[PBEsol on HSE06 geometries] MgO (Fm-3m), F on O's site next to Ti on Mg's site, charge 0, spin 3/2, about Cs symmetry, nucleus: Mg with 5 O at 2.03 to 2.13 Å, 2.93 Å from the atom with the most spin, mean of 2 alike (remark: the isotropic part lacks core polarization): isotropic ²⁵Mg hyperfine coupling a = -8.45 MHz, axial ²⁵Mg hyperfine coupling b (A∥ = a + 2b) = -0.49 MHz